{"compound": "Zr3SnO8 (zirconium tin oxide)", "space_group": "I-42m, tetragonal", "method": "MACE-MPA-0+D3(BJ) (machine-learned potential)", "remark": "doubtful: the cell and its end members may not have kept one structure", "ΔE_mix vs. P42/nmc ZrO2 and P42/nmc SnO2 [meV per atom]": -8.457}